Calculated properties

Calculations on the (001) face of YCu₄P₂ (P4₂/mnm) (slab thickness = 5.6 Å) with DFT-PBEsol yield a surface energy σ of 1.47 J m⁻².